Computed values

| Crystal | System | Functional | Remark | Quadrupole coupling C_Q of ⁷¹Ga [MHz] |
|---|---|---|---|---|
| amorphous InGaZnO4 (cooled at 3 K/ps) | Ga atom (bonded to 5 O; 3.50 Å from the defect) at an O vacancy holding one H (charge +1; as H on metal; the missing O was bonded to 1 Ga and 3 Zn; nearest metals Ga at 1.8 Å, Zn at 1.9 Å, Zn at 2.9 Å, Zn at 3.1 Å and Ga at 3.3 Å) | HSE06 on r²SCAN geometries | such values missed their lab check; a learned potential made the glass; includes a lasting rearrangement of the glass | -7.8 |